NaScTe<sub>2</sub> (space group I4/mcm) / DFT-PBE / harmonic mean of the directional hole effective masses: 0.536 m_e
Ge<sub>2</sub>Sc<sub>2</sub>Te<sub>5</sub> (space group P-3m1), ε<sub>biax</sub> = -3% in the (0001) plane / GW (G0W0 from PBE) / calculated band gap: 0.9 eV